Calculated properties

We ran ωB97M-V//ωB97X-D3(BJ) on the gas-phase dissociation ScH(OMe)2⁺ → ScH(OMe) + OCH3⁺ (rearranged) (remark: not checked against measurements) and found that its dissociation energy at 0 K is 3.47 eV.

When an O atom (bonded to 2 Ga and 1 Zn at 1.83 to 1.99 Å) (the higher in coupling of 2 such) in low-density amorphous InGaZnO$_4$ (4.75 g/cm³) (no defects, quench #1) is calculated with r2SCAN (remark: such values missed their lab check; a learned potential made the glass), the quadrupole coupling C_Q of ¹⁷O is 4.86 MHz and the field-gradient asymmetry η is 0.36.

We ran HSE06 on r²SCAN+rVV10 geometries on layered hexagonal (held flat) GaN with Sc on 41.7% of the cation sites (clamped to the wurtzite phase's (0001) plane at -2% biaxial strain, one quasi-random Ga28Sc20N48 cell) (remark: not checked against measurements) and found that its energy relative to the wurtzite film is 396.3 meV per formula unit.

We ran ωB97M-V/SMD//B3LYP-D4 with no outer waters on aqueous [FeCl2(OH)(H2O)]⁻ (distorted tetrahedral, quintet) and found that its lowest Wiberg bond order from Fe to Cl is 0.31, its highest Wiberg bond order from Fe to Cl is 0.33, its Wiberg bond order from Fe to hydroxide is 0.40 and its Wiberg bond order from Fe to water is 0.15.

We ran ωB97M-V//r²SCAN+rVV10 on the etch step (*O)2SiF2 + Cl(g) → (*O)SiClF2 + *O• (Cl• breaking the Si-O back bond, from the Si side; once the site has reacted with 1 HF) on amorphous SiO2 with 4.1 F per nm² (at a site where one Si atom starts bonded to F at 1.56, F at 1.57, O at 1.60, O at 1.60 Å, 1.45 nm² cell) (remark: not checked against measurements; one patch of a glass that a learned potential made; one site of one small amorphous model; the surface is metastable, as it has a lower form; without the halogen atom's spin-orbit coupling) and found that its adsorption energy before reaction (negative if bound) is -0.18 eV, its reaction energy (from the separated reactants to the product) is 1.14 eV and its reaction energy (from the separated reactants to the product, at the best site found) is 1.01 eV.

We ran RPBE//r²SCAN+rVV10 on the removal of one surface atom as GeH(g) on Si0.5Ge0.5(100)-(2×1), with one H on each dimer atom (1.23 nm² cell) (remark: not checked against measurements; an upper bound; one random arrangement of the alloy) and found that its removal energy (at the easiest site found, with any ligands taken from the surface) is 4.78 eV.

When gaseous Mo(NCMe)⁻ (sextet, anion of: (acetonitrile)molybdenum) is calculated with ωB97X-D3(BJ) (remark: a ground state's spin is unsure), the Hirshfeld charge on the Mo atom is -0.36 e, the Hirshfeld charge on the acetonitrile ligand is -0.64 e, the Hirshfeld spin population on the Mo atom is 4.88 and the Hirshfeld spin population on the acetonitrile ligand is 0.12.

When pyridine adsorbed on GaN(0001), with OH on three in four of the top Ga atoms and H2O on the rest (molecular adsorption, coverage 0.95 nm⁻²) is calculated with r²SCAN+rVV10 (remark: the slab has an unscreened polarization field; the surface is metastable, as it has a lower form), the shortest bond from adsorbate N to surface H is 1.15 Å and the shortest hydrogen bond (N-H···O, from the adsorbate's H to the acceptor) is 1.34 Å.

When the reaction HfCp(NMe2)3 → Hf(C5H5)(NMe2)2* + NMe2* (HfCp(NMe2)3 = (cyclopentadienyl)tris(dimethylamido)hafnium) at a full inhibitor layer of 1,2,4-triazole (bound by triazole → C2H3N3*; 3.8 per nm²) on clean Ru(0001) (in-plane cell area 1.57 nm², pressure of the gas 10 Pa) is calculated with transition-state theory on r²SCAN+rVV10 (remark: not checked against measurements; a structure isn't fully relaxed; from a constrained structure, not a true saddle; the final products' energy is unknown; the inhibitors move aside, over an unknown barrier; with estimated vibrations), the log10 of the net rate per site in s⁻¹, ignoring competing reactions (150 °C) is -27.3, the log10 of the net rate per site in s⁻¹, ignoring competing reactions (250 °C) is -23.4 and the log10 of the net rate per site in s⁻¹, ignoring competing reactions (350 °C) is -20.7.

When gaseous ZnEt(OH) (name: ethyl(hydroxo)zinc) is calculated with ωB97M-V//ωB97X-D3(BJ) (remark: not checked against measurements; the ion is at best metastable), the adiabatic electron affinity is -0.23 eV and the anion vertical detachment energy is 0.35 eV.

When a pseudomorphic Mg film on the bare TaC(100) surface is calculated with RPBE (remark: the same calculation in r2SCAN+rVV10 missed its lab check on wetting), the energy per atom to add monolayer 1 from the unstrained bulk metal (negative if it wets) is -0.08 eV, the energy per atom to add monolayer 2 from the unstrained bulk metal is -0.02 eV, the energy per atom to add monolayer 3 from the unstrained bulk metal is 0.04 eV, the change in surface energy from the first monolayer, against the bulk metal is -0.12 J/m² and the binding energy per atom of the first monolayer against free atoms (positive if bound) is 1.41 eV.

We ran ωB97M-V/SMD//B3LYP-D4 on the aqueous oxidation of the Si-Si bond of SiH-Si across the dimer of a nine-atom cage cut from Si(100) and capped with H (a cluster model of silicon) by H2O2 (3 additional explicit water molecules, 1 M etchant, stepwise oxidation) (remark: this method missed its lab check) and found that its Gibbs energy barrier at 25 °C (largest rise from the reactants or any minimum reached first) is 120.2 kJ/mol, its log10 of the Eyring rate per bond in s⁻¹ (25 °C, 1 mol/L of etchant) is -8.3 and its log10 of the second-order Eyring rate constant per bond in L mol⁻¹ s⁻¹ (25 °C, dilute limit) is -8.3.

We ran rev-vdW-DF2//r²SCAN+rVV10 on Mo(CO)6 adsorbed on a full inhibitor layer of aniline (bound by aniline + OH* → C6H6N* + H2O; 4.5 per nm²), less one molecule per cell, on amorphous Al2O3 with 7.2 OH per nm² (1.11 nm² cell) (remark: not checked against measurements; one patch of a glass that a learned potential made; the slab has a lower form) and found that its molecular adsorption energy (negative if bound) is -0.42 eV.

We ran r²SCAN on HSE06 geometries on the Au-C pair (Au$_{Si}$–C$_{Si}$) in silicon-I (charge -1, spin 1, about C3v symmetry, nucleus: Si with 4 Si at 2.36 Å, 6.22 Å from the atom with the most spin, mean of 3 alike) (remark: the isotropic part lacks core polarization) and found that its isotropic ²⁹Si hyperfine coupling a is -7.93 MHz and its axial ²⁹Si hyperfine coupling b (A∥ = a + 2b) is -1.31 MHz.

When the reaction Zr(C2H5)3* + F* + C2H6(g) → Zr(C2H5)4* + HF(g) at a top Zr atom (originally bonded to 6 F) on beta-ZrF$_4$ (100) (in-plane supercell area: 1.54 nm2) is calculated with r²SCAN+rVV10 (remark: not checked against measurements), the reaction energy of the ligand's uptake is 4.07 eV.

When Si on Mo's site in a stack of monoclinic HfO2(010) between Mo(110) electrodes with 5.6 more O per nm² (electrode surface layer at interface 1, local coordination 9×Mo + 2×O, areal concentration 9.4×10¹³ cm⁻²) is calculated with r2SCAN (remark: one site in one model; includes another atom's leaving its site; another form of the defect shifts it differently; includes a wider rearrangement of the stack; only its sign was checked against measurements), the shift of the electron barrier (positive if the effective work function rises) is 0.00 eV.

We ran transition-state theory on r²SCAN-D4//PBE0-D3(BJ) on the gas-phase reaction Co(dmap)2 + H2O → Co(OH)(dmap) + Hdmap (dmap: 1-dimethylamino-2-propoxo) (remark: not checked against measurements; the saddle lies below the separated products; the products need a change of spin; the barrier from the reactants' complex may be much higher) and found that its log10 of the rate per molecule in s⁻¹ under 100 Pa of the co-reactant (200 °C) is -0.9, its log10 of the rate per molecule in s⁻¹ under 100 Pa of the co-reactant (300 °C) is 0.7 and its log10 of the rate per molecule in s⁻¹ under 100 Pa of the co-reactant (400 °C) is 1.0.

When Pt(CH$_3$)$_2$_ads + H_ads → Pt(CH$_3$)_ads + CH$_4$_ads over PtSi(011) with Si termination (cell axes b < a < c) is calculated with r²SCAN+rVV10//rev-vdW-DF2 (remark: this method puts whole depositions too far uphill; a pose with a barely broken bond is lower), the reaction energy (each species adsorbed separately) is 0.41 eV.

We ran HISS on a Si dangling bond (backed by three N) with added H near the interface of SiO2 on Si3N4 (model 2) (depth in a-Si$_3$N$_4$ = 2.4 Å, relative to interface 2) (remark: one site in one model; a lower structure may be missing; not checked against measurements) and found that its binding energy (positive if bound) relative to a free H atom (charge 0 before and after) is 4.14 eV, its binding energy (positive if bound) relative to a free H atom (Fermi level at the VBM of amorphous Si3N4) is 2.61 eV, its binding energy (positive if bound) relative to a free H atom (Fermi level at mid-gap of amorphous Si3N4) is 4.14 eV and its binding energy (positive if bound) relative to a free H atom (Fermi level at the CBM of amorphous Si3N4) is 2.04 eV.

We ran HSE06 on r²SCAN geometries on an ordered alloy with Ga on 1 of 6 Al sites in AlN (P63mc) (wurtzite structure, neutral Al5GaN6 cell of symmetry P31m, in shear on (10-10) along [-12-10], other stresses relaxed) (remark: on a coarse k-mesh that may miss the band edges) and found that its band gap (from the highest filled to the lowest empty level, so zero if the guest adds carriers, at r2SCAN's highest stress) is 4.38 eV.

When the B-vacancy pair (B$_{Si}$–V$_{Si}$) in 4H-silicon carbide (hexagonal–hexagonal Si site pair, spin magnetic moment per defect of 1 μB at charge 0 and 0 μB at charge -1) is calculated with HISS (remark: the same atoms are lower as another defect; may be a broken-symmetry spin state; the spin is unsure; such values missed their lab check), the emission width at 0 K (electron capture at charge 0) is 0.60 eV and the emission width at 0 K (hole capture at charge -1) is 0.38 eV.

We ran rev-vdW-DF2 on the reaction CH3C* → CH3* + C* on Al/Co-terminated CoAl(110) and found that its C-C distance in the transition state (breaking bond) is 2.06 Å, its magnitude of the transition state's imaginary frequency (rigid slab) is 414 cm-1, its net Bader charge on the adsorbate in the transition state is -1.48 e and its zero-point correction to the forward barrier is -0.05 eV.

When an In atom (neighbours O at 2.08, 2.11, 2.14, 2.16 and 2.27 Å; nearest metal Ga at 3.04 Å; 2.88 Å from the defect) at interstitial H (charge 0; as H on metal; nearest metals Zn at 1.7 Å, Zn at 2.0 Å, In at 2.9 Å, In at 3.0 Å and In at 3.2 Å) in amorphous multicomponent oxide with In, Ga and Zn cations in a mole ratio of 3:1:1 is calculated with r2SCAN (remark: a learned potential made the glass; the structure isn't a minimum in HSE06; this form is never the stable one in HSE06), the net s spin on the atom (in its PAW sphere) is -0.002 electrons, the net p spin on the atom (in its PAW sphere) is -0.002 electrons and the net d spin on the atom (in its PAW sphere) is 0.000 electrons.

We ran r²SCAN on HSE06 geometries on an Al atom occupying a Hf lattice site (Al$_{Hf}$) in HfZrO$_4$ (HZO) (Pc, no. 7) (polar orthorhombic phase, Hf and Zr in alternate (001) planes, charge 0, spin 1/2, about C1 symmetry, nucleus: Zr with 7 O at 2.01 to 2.40 Å, 2.4 Å from the atom with the most spin) (remark: a lower, rearranged state exists; the isotropic part is numerically unsure by about 3 MHz; the isotropic part lacks core polarization; in a test radical the isotropic part was over 25% off the all-electron value) and found that its isotropic ⁹¹Zr hyperfine coupling a is 4.48 MHz.